First-principles data

Within HSE06 ΔSCF on r²SCAN+rVV10 geometries, an I atom (bonded to Ge of the surface) of reacted SiH2I2 (split into ClH2ISi (with Cl from the slab, with no bond to the surface) and I (on Ge)) on (2×1)-reconstructed Si0.5Ge0.5(100) with each dimer atom capped by a single Cl (coverage = 0.82/nm2) (remark: not checked against measurements; one random arrangement of the alloy; other products may be lower) is found to have an I 3d5/2 core-electron binding energy shift (ΔCEBE) relative to I bound to Si in an isolated SiH2I2 molecule of -1.65 eV. An I atom (bonded to Zr; one of 4 alike) of gaseous zirconium tetraiodide (ZrI4) (isolated molecule) was studied in all-electron r²SCAN ΔSCF on r²SCAN+rVV10 geometries (remark: its lab check passed, but lacked some of these elements), where its I 3d5/2 core-electron binding energy shift (ΔCEBE) relative to I bound to H in an isolated HI molecule equals -1.24 eV.